rhombohedral In3Rh2Ti2 [R-3m] by r2SCAN meta-GGA -> ρ × λ (worst axis) 31.7 ×10⁻¹⁶ Ω m²
monoclinic Al3Cu6PdLa2 [P2/m] by r2SCAN meta-GGA -> ρ × λ (worst axis) 20.0 ×10⁻¹⁶ Ω m²
orthorhombic Bi3CaBa [Pnna] by r²SCAN+rVV10 -> ρ × λ (worst axis) 103 ×10⁻¹⁶ Ω m²
Sc2Ni2Al [Immm] by r2SCAN meta-GGA -> ρ × λ (worst axis) 37.2 ×10⁻¹⁶ Ω m²
ZrNiAl3 [Pnma] by r2SCAN meta-GGA -> ρ × λ (worst axis) 35.9 ×10⁻¹⁶ Ω m²
Ni2Au2Zn3 [C2/m] by r2SCAN meta-GGA -> ρ × λ (worst axis) 10.1 ×10⁻¹⁶ Ω m²
tetragonal FeMn2Si [I4/mmm] by r2SCAN meta-GGA -> ρ × λ (worst axis) 36.4 ×10⁻¹⁶ Ω m², spin polarization of the current 8 %
monoclinic Au2Ba3Si4 [C2/m] by r2SCAN meta-GGA -> ρ × λ (worst axis) 59.3 ×10⁻¹⁶ Ω m²
tetragonal RhRuEuGe2 [I-4m2] by r2SCAN meta-GGA -> ρ × λ (worst axis) 20.2 ×10⁻¹⁶ Ω m², spin polarization of the current -20 %
orthorhombic NiNb3N [Cmcm] by r2SCAN meta-GGA -> ρ × λ (worst axis) 14.8 ×10⁻¹⁶ Ω m², spin polarization of the current -1 %
rhombohedral AlZr6N [R-3] by r2SCAN meta-GGA -> ρ × λ (worst axis) 21.6 ×10⁻¹⁶ Ω m²
orthorhombic Zn5Mg7Ca [Imm2] by r2SCAN meta-GGA -> ρ × λ (worst axis) 17.5 ×10⁻¹⁶ Ω m²
monoclinic Zn3AuSr3 [C2/m] by r2SCAN meta-GGA -> ρ × λ (worst axis) 50.3 ×10⁻¹⁶ Ω m²
Sn6P2Se3S [C2/m] by r²SCAN+rVV10 -> ρ × λ (worst axis) 25.5 ×10⁻¹⁶ Ω m²
monoclinic Sc6SbP2S3 [C2/m] by r2SCAN meta-GGA -> ρ × λ (worst axis) 31.2 ×10⁻¹⁶ Ω m²
Sc4Ti2Si3N3 [C2/c] by r2SCAN meta-GGA -> ρ × λ (worst axis) 46.8 ×10⁻¹⁶ Ω m²
hexagonal PdLaSb [P6_3mc] by r²SCAN+rVV10 -> ρ × λ (worst axis) 548 ×10⁻¹⁶ Ω m²
monoclinic Sn2AuLa2 [C2/m] by r2SCAN meta-GGA -> ρ × λ (worst axis) 60.0 ×10⁻¹⁶ Ω m², spin polarization of the current 15 %
orthorhombic In3Pd2Mg [Cmcm] by r2SCAN meta-GGA -> ρ × λ (worst axis) 61.7 ×10⁻¹⁶ Ω m²
orthorhombic IrRh3Fe4 [Pmmm] by r2SCAN meta-GGA -> ρ × λ (worst axis) 13.2 ×10⁻¹⁶ Ω m², spin polarization of the current 45 %
orthorhombic Zn5AuCa2 [Cmcm] by r2SCAN meta-GGA -> ρ × λ (worst axis) 24.2 ×10⁻¹⁶ Ω m²
monoclinic Sn2Y3Si2 [C2/m] by r2SCAN meta-GGA -> ρ × λ (worst axis) 27.8 ×10⁻¹⁶ Ω m²
hexagonal GaPtTi [P6_3/mmc] by r2SCAN meta-GGA -> ρ × λ (worst axis) 17.9 ×10⁻¹⁶ Ω m²
Zr3Cu2Zn4 [Cccm] by r2SCAN meta-GGA -> ρ × λ (worst axis) 19.5 ×10⁻¹⁶ Ω m², spin polarization of the current -5 %